4H-SiC [P63mc], 4H polytype, quasi-cubic (k) Si site by DFT-PBEsol → d(Si–C) for the 4 closest C atoms 1.89 Å, harmonic silicon–carbon stretch constant for the 4 closest carbon atoms 10.3 eV/Å²
diamond (carbon), interstitial silicon (Si(i)), -1 charge state with 1 unpaired e⁻ by DFT-r2SCAN → nearest-neighbor Si–C distance 1.64 Å, bond-stretching force constant k between Si and its nearest C neighbor 37.2 eV/Å², Si–C distance (2nd to 4th nearest C atoms) 1.74 Å, bond-stretching force constant between silicon and each of its 2nd to 4th closest carbon atoms 26.3 eV/Å², separation between silicon and its 5th closest neighboring carbon atom 1.77 Å, k_stretch(Si–C) for the 5th nearest C 17.4 eV/Å²